Compound	System	Functional	Remark	Nuclear quadrupole coupling constant C_Q of ¹⁷O [MHz]
amorphous In-Ga oxide (In:Ga = 3:1)	O atom (bonded to 2 In and 1 Ga; 3.00 Å from the defect) at an O vacancy holding one H (charge -1; as H on metal; the missing O was bonded to 4 In; nearest metals Ga at 1.6 Å, In at 2.2 Å, In at 2.3 Å, In at 2.6 Å and In at 3.7 Å)	LAK on r2SCAN geometries	such values missed their lab check; a learned potential made the glass; it may ionize in a larger cell; metals trap two of the electrons, and in HSE06 such forms are almost never as stable as charge +1	3.56